1. BaCa₆O(PO₄)₄ (space group R-3m, rhombohedral): r2SCAN Ca quadrupolar coupling constant C_Q (absolute value) 2.52 MHz, highest-frequency Ca NQR line 0.513 MHz
2. Sc₂HfRh₃Ge₃ (space group Amm2, orthorhombic): r2SCAN d_NN(Rh–Ge) 2.52 Å, d_NN(Sc–Ge) 2.76 Å, d_NN(Hf–Ge) 2.78 Å
3. Sr2Pt4Ge3P (space group P-4m2): r2SCAN strontium 4d density of states at the Fermi energy per eV per strontium atom 0.36, platinum 5d density of states at the Fermi energy per eV per platinum atom 0.35, germanium 4s density of states at the Fermi energy per eV per germanium atom 0.064, germanium 4p density of states at the Fermi energy per eV per germanium atom 0.49, phosphorus 3p density of states at the Fermi energy per eV per phosphorus atom 0.25
4. BaLa₂MnSe₅ (space group I4/mcm, tetragonal): r2SCAN+rVV10 barium 5p occupation number per atom 6.0, normalized first moment of the occupied Ba 5p projected density of states about the VBM -12.98 eV, lanthanum 5d occupation number per atom 1.8, lanthanum 4f occupation number per atom 0.2, normalized first moment of the occupied La 4f projected density of states about the VBM -1.51 eV, manganese 3d occupation number per atom 5.4
5. C₁₀H₆Br₂Cl₂CuF₂N₂ (space group P2₁/c, monoclinic): r2SCAN+rVV10 Cu-site V_zz -4.99 ×10²¹ V/m², quadrupole asymmetry parameter for copper 0.23, Cu quadrupolar coupling constant C_Q (absolute value) 26.5 MHz, highest-frequency Cu NQR line 13.4 MHz, N-site V_zz -5.55 ×10²¹ V/m², quadrupole asymmetry parameter for nitrogen 0.17
6. Ba₂FeSe₃ (space group Pnma, orthorhombic): HSE06 computed min. direct gap 2.46 eV
7. Y6GeTe5 (space group C2/m): r2SCAN+rVV10 heat of formation -1.56 eV per atom
8. Rb2SmAcSe4 (space group P2/m): r2SCAN+rVV10 d_NN(Sm–Se) 2.95 Å, d_NN(Ac–Se) 3.09 Å, d_NN(Rb–Se) 3.40 Å
9. MnFe₂Pd₆ (space group C2/m, monoclinic): r2SCAN manganese 3d occupation number per atom 5.5, manganese 3d band centre (filled states only, Fermi level at zero) -3.01 eV, iron 3d occupation number per atom 6.4, iron 3d band centre (filled states only, Fermi level at zero) -3.78 eV, palladium 4d occupation number per atom 9.4, palladium 4d band centre (filled states only, Fermi level at zero) -3.07 eV
10. NiIrCu₂ (space group P4mm, tetragonal): r2SCAN heat of formation 0.07 eV per atom
11. TiNb₂ (space group I4/mmm, tetragonal): r2SCAN reflectivity (450 nm) 53 %, reflectivity (550 nm) 53 %, reflectivity (633 nm) 60 %, reflectivity (650 nm) 61 %
12. RbBa₂AcF₈ (space group I-4m2, tetragonal): r2SCAN volume 19.6 Å³ per atom
13. Mn2Co2Ir2GaAl (space group P-4m2): r2SCAN bulk resistivity times mean free path along the axis where the product is largest 19.9 ×10⁻¹⁶ Ω m²
14. RbBeScO3 (space group P21/m): r2SCAN heat of formation -2.92 eV per atom
15. Y₅V₂O₁₂ (space group C2/m, monoclinic): r2SCAN+U mean Bader effective charge Q_B of Y 2.25 e, mean Bader effective charge Q_B of V 2.29 e, mean Bader effective charge Q_B of O -1.32 e
16. Cu₄SnSb (space group F-43m, cubic): r2SCAN antimony 5s occupation number per atom 1.8, antimony 5s band centre (filled states only, Fermi level at zero) -9.16 eV, antimony 5p occupation number per atom 3.4, antimony 5p band centre (filled states only, Fermi level at zero) -4.44 eV